Crystal; System; Theory; Remark; Result
a-InGaO (In:Ga = 2:1); "Ga atom (bonded to 4 O; 2.55 Å from the defect) at interstitial H (charge +1; as a hydroxyl; nearest metals In at 2.5 Å, Ga at 2.6 Å, In at 2.6 Å, Ga at 2.8 Å and In at 2.8 Å)"; r2SCAN; "such values missed their lab check; a learned potential made the glass"; "⁷¹Ga QCC (C_Q) 20.8 MHz; asymmetry ηQ of the quadrupole coupling tensor 0.45"
a-GaZnO (Ga:Zn = 1:1); "Ga atom (bonded to 4 O; 3.77 Å from the defect) at an O vacancy (charge 0; the missing O was bonded to 2 Ga and 1 Zn; nearest metals Ga at 1.5 Å, Ga at 1.7 Å, Zn at 2.5 Å, Ga at 3.5 Å and Ga at 3.8 Å)"; HSE06 on r²SCAN geometries; "such values missed their lab check; a learned potential made the glass"; ⁷¹Ga QCC (C_Q) 15.7 MHz
a-InGaZnO (In:Ga:Zn = 2:3:1); "Ga atom (bonded to 4 O; 3.54 Å from the defect) at an O vacancy (charge +2; the missing O was bonded to 2 Ga and 1 Zn; nearest metals Ga at 2.0 Å, Zn at 2.1 Å, Zn at 2.7 Å, Ga at 3.2 Å and Ga at 3.2 Å)"; HSE06 on r²SCAN geometries; "such values missed their lab check; a learned potential made the glass; includes a lasting rearrangement of the glass"; ⁷¹Ga QCC (C_Q) 19.9 MHz
am-Ga2O3; "Ga atom (neighbours O at 1.93, 1.96, 1.96, 2.01 and 2.23 Å; H at 1.64 Å; nearest metal Ga at 2.90 Å; 1.64 Å from the defect) at interstitial H (charge -1; as H on metal; nearest metals Ga at 1.6 Å, Ga at 2.0 Å, Ga at 2.7 Å, Ga at 2.9 Å and Ga at 2.9 Å)"; HSE06 on r²SCAN geometries; "such values missed their lab check; a learned potential made the glass; usually not the lowest form at this charge"; "⁷¹Ga QCC (C_Q) 24.0 MHz; asymmetry ηQ of the quadrupole coupling tensor 0.85"
a-InGaZnO (In:Ga:Zn = 3:2:1); "Ga atom (bonded to 4 O; 3.85 Å from the defect) at interstitial H (charge -1; as a hydroxyl; nearest metals Ga at 2.3 Å, Ga at 2.6 Å, Zn at 2.6 Å, Ga at 2.7 Å and In at 2.9 Å)"; r2SCAN; "such values missed their lab check; a learned potential made the glass; it may ionize in a larger cell; metals trap two of the electrons, and in HSE06 such forms are almost never as stable as charge +1"; "⁷¹Ga QCC (C_Q) 11.8 MHz; asymmetry ηQ of the quadrupole coupling tensor 0.67"
amorphous In-Ga oxide (In:Ga = 1:5); "Ga atom (bonded to 4 O and 1 H; to 5 O without the defect; 1.75 Å from the defect) at an O vacancy holding one H (charge -1; as H on metal; the missing O was bonded to 3 Ga; nearest metals Ga at 1.7 Å, Ga at 1.8 Å, Ga at 2.2 Å, In at 3.2 Å and Ga at 3.4 Å)"; HSE06 on r²SCAN geometries; "such values missed their lab check; a learned potential made the glass; metals trap two of the electrons, and in HSE06 such forms are almost never as stable as charge +1"; ⁷¹Ga QCC (C_Q) 7.8 MHz
a-InGaO (In:Ga = 1:2); Ga atom (bonded to 4 O at 1.83 to 1.86 Å), non-defective cell, melt-quench realization 3; LAK on r²SCAN geometries; "such values missed their lab check; a learned potential made the glass"; ⁷¹Ga QCC (C_Q) 5.1 MHz
a-GaZnO (Ga:Zn = 5:1); "Ga atom (bonded to 4 O; 3.95 Å from the defect) at interstitial H (charge -1; as a hydroxyl; nearest metals Ga at 2.2 Å, Zn at 2.5 Å, Ga at 2.5 Å, Ga at 2.7 Å and Ga at 3.1 Å)"; LAK on r²SCAN geometries; "such values missed their lab check; a learned potential made the glass; metals trap two of the electrons; includes a lasting rearrangement of the glass"; ⁷¹Ga QCC (C_Q) -20.7 MHz
amorphous In-Ga-Zn oxide (In:Ga:Zn = 1:2:1); Ga atom (bonded to 4 O at 1.80 to 1.85 Å), defect-free, quenched sample 5; r²SCAN with semicore states; "such values missed their lab check; a learned potential made the glass; the sign means little, as η is near 1"; ⁷¹Ga QCC (C_Q) 7.3 MHz
a-GaZnO (Ga:Zn = 2:1); "Ga atom (bonded to 4 O; 2.51 Å from the defect) at an O vacancy holding two H (charge +2; as one H on metal and a hydroxyl; the missing O was bonded to 2 Ga and 1 Zn; nearest metals Ga at 1.7 Å, Zn at 2.0 Å, Ga at 2.5 Å, Zn at 2.9 Å and Ga at 3.1 Å)"; HSE06 on r²SCAN geometries; "such values missed their lab check; a learned potential made the glass; includes a lasting rearrangement of the glass"; ⁷¹Ga QCC (C_Q) 24.6 MHz
a-InGaZnO (In:Ga:Zn = 1:4:1); "Ga atom (bonded to 4 O; 3.52 Å from the defect) at an O vacancy (charge 0; the missing O was bonded to 3 Ga; nearest metals Ga at 1.2 Å, Ga at 1.7 Å, Ga at 3.0 Å, Zn at 3.1 Å and Ga at 3.5 Å)"; LAK on r²SCAN geometries; "such values missed their lab check; a learned potential made the glass"; ⁷¹Ga QCC (C_Q) 22.3 MHz
a-GaZnO (Ga:Zn = 1:2); "Ga atom (bonded to 4 O; 3.43 Å from the defect) at an O vacancy (charge 0; the missing O was bonded to 4 Zn; nearest metals Zn at 1.7 Å, Zn at 1.8 Å, Zn at 2.0 Å, Zn at 3.1 Å and Zn at 3.3 Å)"; HSE06 on r²SCAN geometries; "such values missed their lab check; a learned potential made the glass"; ⁷¹Ga QCC (C_Q) -13.5 MHz
amorphous In-Ga-Zn oxide (In:Ga:Zn = 1:3:6); "Ga atom (bonded to 4 O; 2.46 Å from the defect) at an O vacancy (charge +2; the missing O was bonded to 1 Ga and 3 Zn; nearest metals Zn at 2.0 Å, Zn at 2.1 Å, Zn at 2.1 Å, Ga at 2.5 Å and Zn at 3.2 Å)"; LAK on r²SCAN geometries; "such values missed their lab check; a learned potential made the glass"; ⁷¹Ga QCC (C_Q) 28.0 MHz
a-InGaO (In:Ga = 1:1); "Ga atom (bonded to 4 O; 2.78 Å from the defect) at interstitial H (charge +1; as a hydroxyl; nearest metals In at 2.5 Å, In at 2.6 Å, In at 2.7 Å, Ga at 2.8 Å and Ga at 2.8 Å)"; r2SCAN; "such values missed their lab check; a learned potential made the glass; includes a lasting rearrangement of the glass"; "⁷¹Ga QCC (C_Q) 17.7 MHz; asymmetry ηQ of the quadrupole coupling tensor 0.78"